First-principles data

| Crystal | Symmetry | Case | Functional | Remark | Result |
|---|---|---|---|---|---|
| bare hexagonal La2O3(0001) surface | - | F atom (bonded to 3 La of the surface; F-surface La 2.38 to 2.55 Å) of reacted NF3 (split into NO (with O from the slab, on La and O) and 3 × F (on La)), θ = 0.83 nm⁻² | r²SCAN on r²SCAN+rVV10 geometries | other products may be lower; a little less sure, as it converged slowly | Bader charge of F with the core hole (hole charge included) -0.04 e; gain in QTAIM electron population of the adsorbate due to the core hole (exaggerates the charge transfer) 0.20 |
| α-Al2O3 | R-3c | Zr_Al-Hf_Al associate, charge +1, spin 1/2, about C3 symmetry, nucleus: O with 3 Al at 1.85 to 2.01 Å and 1 Hf at 2.00 Å, 4.04 Å from the atom with the most spin, mean of 3 alike | DD-PBE0 on HSE06 geometries | - | isotropic ¹⁷O hyperfine constant A_iso -1.07 MHz; anisotropic ¹⁷O hyperfine coupling constant b (A∥ = a + 2b) -1.53 MHz; atomic spin population (Voronoi partitioning) 0.013 electrons |
| free-standing (001) slab of polar orthorhombic (Pca21) HfO2 with 6 cation layers | - | P ∥ c, 1×2 lateral cell, 2 OH⁻ on the positive end and 2 H⁺ on the negative end, 1 Hf replaced by Al and 1 O replaced by F per 52 Å² cell, dopants in cation layer 1 counted from the positive face | r²SCAN on r²SCAN+rVV10 geometries | the same calculation in r2SCAN+rVV10 missed its lab check; includes a rearrangement of a face with the dopants in the middle | Al segregation energy ΔE_seg (mid-film reference, negative when energetically preferred) -0.859 eV per Al |
| free-standing 1T-PtSe2 ML with CO in place of one Se atom | - | - | rev-vdW-DF2 | such values missed their lab check | donor level (0/1+) above E_v 0.03 eV; donor level (0/1+) below E_c 1.28 eV; absolute (+1/0) transition level (vacuum level = 0) -5.84 eV; acceptor level (1-/0) above E_v 1.05 eV; acceptor level (1-/0) below E_c 0.26 eV; absolute (0/-1) transition level (vacuum level = 0) -4.81 eV |